DFT results

Li2NaS6Y3 in C2/m by DFT-r2SCAN → mean distance from the Na site to its 6 nearest neighbours 2.825 Å
Bi2LiNaSe4 in P2/m by DFT-r2SCAN → mean distance from the Na site to its 6 nearest neighbours 2.962 Å